DFT results

the (11-20) alpha-GeTe surface (8.5 Å thick) was studied in GGA-PBE, where its average nearest-neighbor distance ⟨d_NN⟩ equals 2.800 angstrom, its film thickness (nucleus to nucleus) equals 6.541 angstrom and its closest atom–atom distance equals 2.785 angstrom.